Computed values

| Crystal | Case | Method | Remark | Log10 of the rate constant of the reaction from the adsorbed state in s⁻¹ (250 °C) |
|---|---|---|---|---|
| amorphous SiO2 with 4.1 OH per 100 Å² of surface | reaction O-[C3H9Si]* + Ru(acac)3 → O-Ru(acac)2* + [C3H9Si]acac (Ru(acac)3 = tris(acetylacetonato)ruthenium) at a full inhibitor layer of (dimethylamino)trimethylsilane (bound by SiMe3(NMe2) + H* → SiC3H9* + C2H7N; 2.8 per nm²), less one molecule per cell,, lateral cell area 1.45 nm², under 10 Pa of gas | transition-state theory on optB88-vdW//r²SCAN+rVV10 | not checked against measurements; a higher saddle may lie on the way; crowded by its periodic images; one patch of a glass that a learned potential made; the slab has a lower form; with estimated vibrations | -22.2 |